## AgY2Ge (Amm2)
HSE06 results
incompressibility: 74 GPa

## ordered Ta0.5Nb0.5C (I41/amd)
PBEsol results
incompressibility: 333 GPa